Simulation summary

| formula | space group | functional | width of the energy range where the principal components of Re ε differ in sign [eV] | mean interband ε″ (800–2500 nm) |
|---|---|---|---|---|
| Y2Zn3Ge4 | Cmce | r2SCAN | 0.00 | 41 |
| In₃Te | Imma | r2SCAN+rVV10 | 0.00 | 39 |
| Ca3Cu2Sn3 | C2/m | r2SCAN | 0.00 | 36 |
| BiAgSr₂ | P4/mmm | r2SCAN+rVV10 | 0.00 | 17 |
| Hf₂CN | R-3m | r2SCAN | 0.00 | 2.4 |
| Sn₂InZn | P4/mmm | r2SCAN | 0.00 | 78 |
| AlNi₃Si₂ | P-3m1 | r2SCAN | 0.00 | 15 |
| Sn₂InSe₄ | I-42d | r2SCAN+rVV10 | 0.00 | 2.8 |
| Ni₂Co | Cmcm | r2SCAN | 0.00 | 40 |
| Ir₅Sr₂Si₄ | Fmmm | r2SCAN | 0.00 | 23 |
| CaYIn | P63/mmc | r2SCAN | 0.00 | 28 |
| Ca4Rh | I41/amd | r2SCAN | 0.00 | 35 |
| Ac3Al4Sn2 | C2/m | r2SCAN | 0.00 | 25 |
| Zn₅Ni₂Sc₄ | P2/m | r2SCAN | 0.00 | 45 |
| Hf₄SiC₂Sb | P-6m2 | r2SCAN | 0.00 | 30 |
| Ni₃Sc₂Ge | R-3m | r2SCAN | 0.00 | 40 |
| La2Pd3CuSi4 | P-4m2 | r2SCAN | 0.00 | 27 |
| CaPdAuGa2 | P4/nmm | r2SCAN | 0.00 | 47 |
| Rh3BiTe | Pmc21 | r2SCAN | 0.00 | 34 |
| Ga₈Ag₂Mg | C2/m | r2SCAN | 0.00 | 71 |
| ZnPdIr₂Mg₂Y₃ | Amm2 | r2SCAN | 0.00 | 41 |
| AuIr₂Mg₂Sc₅ | P4/mbm | r2SCAN | 0.00 | 39 |
| Al₄PdLa | Cmcm | r2SCAN | 0.00 | 40 |
| Mo₁₄VTa | Cmmm | r2SCAN | 0.00 | 28 |